Tm contact to CdZnTe2(110) | DFT (r2SCAN) | interfacial energy γ -2.08 J m-2
P63/mmc SrCuAs(10-10) on Fd-3m MgRh2O4(100) | r²SCAN+rVV10 with HSE06 band edges | valence band offset ΔE_v (positive if lower in MgRh2O4) 1.42 eV | conduction band offset ΔE_c (positive if lower in MgRh2O4) -1.18 eV
monoclinic MoO2(010)/orthorhombic LaGaO3(110) interface | r²SCAN+rVV10 (remark: this method failed a lab check: work of separation) | work per unit area to separate the interface into two free surfaces 1.59 J m-2
P-3m1 PdTe2(0001) on R-3m RbErS2(0001) | r²SCAN+rVV10 | d_min (film–substrate) 3.81 Å | interfacial dipole 3.13 eV
orthorhombic RuGa2(111)/palmierite-type Ba3V2O8(01-12) interface | r²SCAN+rVV10 | work per unit area to separate the interface into two free surfaces 0.91 J m-2 | d_min (film–substrate) 1.88 Å | interfacial dipole 1.96 eV
cubic HfC(100) deposited on tetragonal PdS(001) | r²SCAN+rVV10 with HSE06 band edges (remark: this method failed a lab check: a barrier's change between two metals on one substrate) | n-type SBH -0.16 eV | p-type SBH 1.04 eV
Mo contact to GaSb(001) | DFT (r2SCAN) | interfacial energy γ 1.24 J m-2
rutile-type TiO2(100)–Os(0001) interface | r²SCAN+rVV10 | interfacial spacing d 1.79 Å